| formula | space group | case | functional | remark | result |
|---|---|---|---|---|---|
| (1 0 0) Ca1 Ga1 Rh2 Si1 surface | P4/nmm, No. 129 | film thickness 8.2 Å | r²SCAN+SOC | - | work function φ 3.91 eV |
| ScCuSe2 | P-3m1 | - | HSE06 | - | theoretical band gap 1.05 eV |
| (10-10) Al1 Mg3 Y3 Zn2 surface | P-62m, No. 189 | film thickness 6.6 Å | PET-OMat-S (machine-learned potential) | - | specific surface energy 1.08 J m⁻² |
| RbCu2I3 | Pnma | Sr substituting for Rb, 1 in 8 | HSE06 | doubtful: it includes the strain energy of another functional's geometry | substitution energy E_sub 1.58 eV |